Formula; System; Method; Remark; Si 2p3/2 XPS peak position on a Fermi-referenced binding-energy scale calibrated with one measured line [eV]; ΔE_B(Si 2p3/2) relative to the substrate line [eV]; Si 2p3/2 CLS in the initial-state approximation, relative to the substrate peak [eV]; Si 2p3/2 core-level shift from the substrate line (final-state part only) [eV]
clean CoSi2(111) with the surface stacking sequence Si/Co/Si; "surface Si atom (bonded to 3 Co, and to N of the adsorbate; 0.2 Å above the adsorbate-free surface's top heavy atom) beside intact adsorbed NH, surface concentration Γ = 0.91 nm⁻²"; r2SCAN ΔSCF on r2SCAN+rVV10 geometries; "its lab check passed, but had no case like this; a bond of the surface opens"; 99.48; 0.09; 0.29; -0.20